DFT results

Within HSE06, a random solid solution of Zn₀.₅Be₀.₅SiN₂ (No. 33) is found to have a gaps to the conduction edge at other points (near k = (0, 0, 0.34)) of 6.44 eV and a gaps to the conduction edge at other points (near k = (0, 0.35, 0)) of 6.53 eV. A Br substitutional on S in BiAl₂S₄ (No. 126) (Δμ at the growth limit of lowest defect ΔHf) was studied in r2SCAN with HSE06 band edges, where its formation energy with Fermi level at valence band top (charge +1) equals -0.96 eV, its formation energy with Fermi level at valence band top (charge 0) equals 1.34 eV and its formation energy with Fermi level at valence band top (charge -1) equals 4.14 eV. A vacancy on the Li sublattice in LiNb₆Cl₁₉ (No. 51) was studied in r2SCAN+rVV10 with HSE06 band edges, where its transition level above valence band (0/-1) equals 0.25 eV and its transition level below conduction band (0/-1) equals 1.43 eV. The (0001) surface of Co₂Ga₂Sn (No. 164) (top layer Ga, then Co) was studied in r2SCAN, where its outer atoms move out from slab middle (Ga) equals -0.04 Å. The (112̄0) surface of Y₃Sc₃NiTe₂ (No. 189) (top layer Sc, then 2 Y and NiTe₂ and, on the other side, top layer Y, then 2 Sc) was studied in r2SCAN, where its mean surface energy equals 0.96 J/m² and its mean tensile surface stress averaged over directions equals 0.3 N/m. A W substitutional on Sb in Mg₂GaSbN₄ (No. 31) was studied in HSE06, where its transition level above valence band (+1/0) equals 2.61 eV and its transition level below conduction band (+1/0) equals 0.03 eV. Within r2SCAN, a random solid solution of LaSc₀.₇₅In₀.₂₅O₃ (No. 62) is found to have a mean nearest neighbour distances (In–O) of 2.16 Å and a mean nearest neighbour distances (Sc–O) of 2.11 Å. Within r2SCAN, the (001) surface of MgHgS₂ (No. 115) (top layer a half layer of Hg, then S, from the bulk band edges) is found to have an ionization potential of 6.19 eV. A dilute Zr solute in TiAl3 (I4/mmm) was studied in r2SCAN (remark: it replaces Ti), where its heat of solution at saturation equals 0.19 eV and its change of volume equals 7.2 Å³ per solute atom. Within HSE06, the (101̄0) surface of Zr₂N₂S (No. 194) (top layer a half layer of S, then ZrN, from the bulk band edges) is found to have an ionization potential of 5.65 eV. Within r2SCAN with HSE06 band edges, a F substitutional on S in AgGaSiS₄ (No. 82) (Δμ at the growth limit of lowest defect ΔHf) is found to have a formation energy with Fermi level in mid gap of 1.49 eV. Al on Si's site in clinopyroxene ZnSiO3 (C2/c) was studied in r2SCAN with HSE06 band edges (remark: further charges may be stable), where its emission width at 300 K (electron capture at charge 0) equals 0.69 eV. Within r2SCAN, the (101̄) surface of Ba₈IrPtAu₂ (No. 10) (top layer 2 Ba, then 2 Ba and IrPtAu₂) is found to have a surface energy of 0.37 J/m². A F substitutional on S in 15R-ZnS (3a site at (0, 0, 0.58)) was studied in HSE06, where its transition level above valence band (+1/-1) equals 2.63 eV and its transition level below conduction band (+1/-1) equals 0.79 eV. Within r2SCAN+U, the (101̄1) surface of Sr₄NiO₆ (No. 167) (top layer a half layer of Ni, then O) is found to have an outer atoms move out from slab middle (Ni) of -0.26 Å. A defect pair of a vacancy on the Al sublattice and a Hf substitutional on Al in wurtzite AlN (No. 186) was studied in r2SCAN, where its transition level above valence band (+2/+1) equals -0.45 eV, its transition level above valence band (+1/0) equals 0.58 eV, its transition level above valence band (0/-1) equals 1.47 eV and its transition level above valence band (-1/-2) equals 1.93 eV. The (201̄) surface of Ni₂PtS₆ (No. 12) (top layer 3 S, then Ni₂Pt, from the bulk band edges) was studied in r2SCAN+rVV10, where its ionization potential equals 5.76 eV. Within r2SCAN, the (100) surface of ReO3-type ScF₃ (top layer a half layer of F, then ScF₂, from the bulk band edges) is found to have an ionization potential of 10.98 eV. Within HSE06, a vacancy on the La sublattice in LaAg₃P₂S₈ (No. 15) is found to have a transition level above valence band (-1/-3) of 1.61 eV and a transition level below conduction band (-1/-3) of 1.43 eV. A N substitutional on Te in AgZnInTe₃ (No. 8) (2a site at (0.17, 0, 0.94)) was studied in DD-RSH-CAM, where its transition level above valence band (0/-1) equals 0.03 eV and its transition level below conduction band (0/-1) equals 1.29 eV. Within r2SCAN+U, NiMnIn₂O₆ (No. 14) is found to have a net moment of 0.50 μB per atom. Within r2SCAN with HSE06 band edges, a Sm substitutional on Dy in Dy₂OS₂ (No. 62) (4c position, (x, y, z) = (0.04, 0.25, 0.21), growth chemical potentials minimizing the defect's E_form) is found to have a formation energy with Fermi level at valence band top (charge +1) of 0.04 eV and a formation energy with Fermi level at valence band top (charge 0) of 0.14 eV. Within r2SCAN, Hf on Al's site next to Zn on Al's site in α-Al2O3 (R-3c) (remark: Hf_Al–Zn_Al(-2) is lower with its parts further apart) is found to have a binding energy (positive if they attract) (Hf_Al(-1) + Zn_Al(-1) → Hf_Al–Zn_Al(-2)) of 0.08 eV. Within r2SCAN+rVV10, the (101) surface of chalcopyrite MgSnSb₂ (top layer a half layer of Sb, then Mg, Sb and Sn, from the bulk band edges) is found to have an electron affinity of 3.71 eV.